Computed values

Crystal, Space group, Case, experiment, Method, Remark, Result
tetragonal SnIr2Sc3, P4/mmm, "(101) slab, 9.0 Å film", -, DFT (LDA), -, electronic DOS in a window of about ±0.2 eV centered on the Fermi energy 0.602 states/eV per atom
rhombohedral Al4PtSi, R-3m, "neutral Si self-interstitial, 24-atom cell, from the pure elements", -, optB88-vdW, doubtful: it includes the strain energy of another functional's geometry, E_f 2.1 eV
orthorhombic Fe4Pt3Re, Fmm2, -, -, DFT (PBEsol), not the ground state; doubtful, net magnetization 1.0 μ_B/atom
orthorhombic MoW2Ta2Si10, Fmm2, "neutral Mo-on-Ta antisite (site 1 of 2), 45-atom cell, from the pure elements", -, DFT (PBEsol), -, E_f -0.2 eV
tetragonal Ga3CuIr4, I4/mmm, "(100) slab, 10.6 Å film", -, hybrid DFT (HSE06), -, electronic DOS in a window of about ±0.2 eV centered on the Fermi energy 0.328 states/eV per atom
AlMn2O6, -, "(10-10)-oriented slab, about 8 Å thick (on the ordered crystal's own axes), with Cr for the outermost Mn", -, EV93, -, largest on-site spin moment 2.266 μB
orthorhombic CsO4I, Pnma, "(001) surface, 7.2 Å film", -, HSE03+SOC, -, VBM depth below vacuum 8.5 eV
tetragonal InNa4Br5, I4/m, "(100) slab, 14.4 Å film", -, r2SCAN+D4, -, theoretical minimum vertical band gap 2.522 eV
Ba2HgAsP, Cmc21, -, -, DFT (PBEsol), -, formation energy -0.9 eV atom⁻¹
tetragonal BiCuBa, I4_1md, "(110) slab, 5.0 Å film", -, HISS, -, conduction band minimum below the vacuum level 3.1 eV
triclinic TlHg2CsTe3Se, P1, -, -, PET-MAD-S 1.6+D3(BJ) (machine-learned potential), -, volume 39 Å3/atom
tetragonal Cd2OSe, I-42d, "(110) slab, 3.9 Å film", -, HISS, -, VBM depth below vacuum 7.0 eV
NaO2Cl, C2/c, "(100) surface, 11.6 Å film", -, hybrid DFT (HSE06), -, theoretical energy gap 4.6 eV
orthorhombic CdMg3O4, Cmmm, "substitutional Ga on the Cd site, 1 in 4", -, MS0, doubtful: it includes the strain energy of another functional's geometry, substitution energy E_sub 0.3 eV
tetragonal MgS (magnesium monosulfide), P4_2/mnm, -, "MgS (niningerite, Fm-3m): formation enthalpy -348 kJ/mol (298.15 K)", DFT (PBEsol), -, formation energy -1.4 eV atom⁻¹
orthorhombic K4Cs2IBr5, Cmmm, -, -, DFT (r2SCAN), -, conduction-band effective mass 0.40 m_0